DFT results

hybrid DFT (HSE06) predicts that Sr2YF8 (P-1) has a largest magnitude of the magnetisation integrated over one F-centred atomic sphere of 0.57 μB. r²SCAN+U gives double perovskite Ba2MnReO6 an electronic density of states at the Fermi level N(EF) of 0.33 per eV per atom. DFT (r2SCAN) predicts that Sr2Ru2Ge2N (C2/m) has an elastic constant C11 of 177 GPa, an elastic constant C12 of 45.6 GPa, an elastic constant C13 of 30.6 GPa, an elastic constant C22 of 131 GPa, an elastic constant C23 of 55.0 GPa and an elastic constant C33 of 98.5 GPa. DFT (r2SCAN) gives Mg6AgGa2 (C2/m) an unscreened intraband plasma energy of 6.44 eV, a minimum Drude plasma frequency over polarization directions of 6.37 eV, a lowest plasmon excitation energy of 11.85 eV, a −ε1/ε2 at 633 nm of 1.2, a solar absorptance at zero transmittance of 17 % and a VLT (10 nm film) of 15 %. DFT (r2SCAN) gives sodium trichloride (Pnma) an electron effective mass of 3.80 m_0. r²SCAN+rVV10 predicts that ordered CrSe0.5S1.5 (P3m1) has an electron effective mass of 3.80 m_0. DFT (r2SCAN) gives PtCu2Al6 (Immm) a VLT (10 nm film) of 60 %, a hyperbolic bandwidth of 0.00 eV and a ⟨ε2^inter⟩ (800–2500 nm) of 22. DFT (r2SCAN) predicts that LaYPtGa (Amm2) has an electron occupation of the 5d subshell per lanthanum atom of 2.2, a DOS-weighted average of E − EF over occupied La 5d states of -2.13 eV, an electron occupation of the 4f subshell per lanthanum atom of 0.2, a DOS-weighted average of E − EF over occupied La 4f states of -1.86 eV, an electron occupation of the 4d subshell per yttrium atom of 1.8 and a DOS-weighted average of E − EF over occupied Y 4d states of -2.02 eV.